r2SCAN+D3(BJ)-ATM run on Sr3BPO3 (#194), S at the P position, doped with 12.5% sulfur (remark: doubtful) finished: total spin magnetic moment of the cell = 0.250 μB, largest single-site spin moment (m_max) = 0.004 μB
DFT-HSE06 run on BaSrRu2O6 (#44), neutral Ru vacancy, 30 atoms per supercell finished: total spin magnetic moment of the cell = 12 μB, largest single-site spin moment (m_max) = 1.421 μB
DFT-PBE run on Li2ZrTeO6 (#146), neutral Zr vacancy, 40 atoms per supercell finished: total spin magnetic moment of the cell = 4 μB, largest single-site spin moment (m_max) = 0.531 μB
DFT-PBE run on alpha-quartz BeF2, Li at the Be position, doped with 5.56% lithium finished: total spin magnetic moment of the cell = 1 μB, largest single-site spin moment (m_max) = 0.154 μB